Calculated properties

Q: What does r2SCAN give for the praseodymium iridium silicide PrIr2Si2 [Pnma] (remark: 4f moments left out)?
A: The net magnetization is 0.00 μB/atom.

Task: estimate the r2SCAN result for Zr$_{5}$Si$_{4}$O$_{2}$S$_{4}$ [I4mm, No. 107].
Answer: net magnetization 0.00 μB/atom